Computed values

PtNi3Al4 in P4/mmm, no. 123, Ga(Ni) center (site 1 of 2), 1-in-12 replacement by GGA-PBE → cell parameter a 2.932 angstrom, unit-cell parameter c 12.14 angstrom, mean dopant-site bond length (CN = 8) 2.638 angstrom, atomic volume change ΔΩ/Ω0 2.128 %
tantalum ditelluride (TaTe2), freestanding sheet by GGA-PBEsol → cell parameter a 3.646 angstrom, ⟨dNN⟩ 2.786 angstrom, separation of the outermost nuclei along the surface normal 3.652 angstrom, average distance between Te and its 3 nearest neighbours 2.786 angstrom
TaMoS2Se2 in P3m1, no. 156 by PBE+D3(BJ) → cell parameter a 3.290 angstrom, unit-cell parameter c 12.36 angstrom
AuAg3 in Cmmm, no. 65 by LDA → cell parameter a 5.678 angstrom, unit-cell parameter b 8.036 angstrom, unit-cell parameter c 2.834 angstrom